Calculated properties

At the r2SCAN meta-GGA level, 3C-SiC (F-43m) containing 1.8×10²¹ cm⁻³ of substitutional Al_Si (3.7% of the Si sublattice) (ordered neutral dopants, r2SCAN lattice parameters of the pristine host, site symmetry -43m) (remark: not checked against measurements) shows a mean radius R1 of the first coordination shell of Al of 1.969 Å, a shift of Al away from its nominal lattice site of 0.00 Å and an average nearest-neighbor distance of the replaced atom in the undoped crystal of 1.887 Å.
According to r2SCAN meta-GGA, 3C-SiC (F-43m) containing 1.8×10²¹ cm⁻³ of substitutional Al_C (3.7% of the C sublattice) (ordered neutral dopants, r2SCAN lattice parameters of the pristine host, site symmetry -43m) (remark: not checked against measurements) has a mean radius R1 of the first coordination shell of Al of 2.180 Å, a shift of Al away from its nominal lattice site of 0.00 Å, a magnetic moment per dopant atom of 0.93 μB and an average nearest-neighbor distance of the replaced atom in the undoped crystal of 1.887 Å.
According to r2SCAN meta-GGA, heavily aluminum-doped 3C-SiC (F-43m) with 0.926% silicon-site substitution (4.5×10²⁰ cm⁻³) (ordered neutral dopants, r2SCAN lattice parameters of the pristine host, site symmetry -43m) (remark: not checked against measurements) has a mean radius R1 of the first coordination shell of Al of 1.976 Å, a shift of Al away from its nominal lattice site of 0.00 Å and an average nearest-neighbor distance of the replaced atom in the undoped crystal of 1.887 Å.
At the r2SCAN meta-GGA level, heavily doped Ge (Fd-3m) with Al substituting for 1.56% of the host atoms (6.8×10²⁰ cm⁻³) (ordered neutral dopants, r2SCAN lattice parameters of the pristine host, site symmetry -43m) (remark: not checked against measurements) shows a mean radius R1 of the first coordination shell of Al of 2.449 Å, a shift of Al away from its nominal lattice site of 0.00 Å and an average nearest-neighbor distance of the replaced atom in the undoped crystal of 2.458 Å.
At the r2SCAN meta-GGA level, heavily doped Si (Fd-3m) with Al substituting for 1.56% of the host atoms (7.7×10²⁰ cm⁻³) (ordered neutral dopants, r2SCAN lattice parameters of the pristine host, site symmetry -43m) (remark: not checked against measurements) shows a mean radius R1 of the first coordination shell of Al of 2.417 Å, a shift of Al away from its nominal lattice site of 0.00 Å and an average nearest-neighbor distance of the replaced atom in the undoped crystal of 2.357 Å.
According to r2SCAN meta-GGA, heavily doped Ge (Fd-3m) with Al substituting for 0.781% of the host atoms (3.4×10²⁰ cm⁻³) (ordered neutral dopants, r2SCAN lattice parameters of the pristine host, site symmetry -43m) (remark: not checked against measurements) has a mean radius R1 of the first coordination shell of Al of 2.448 Å, a shift of Al away from its nominal lattice site of 0.00 Å and an average nearest-neighbor distance of the replaced atom in the undoped crystal of 2.458 Å.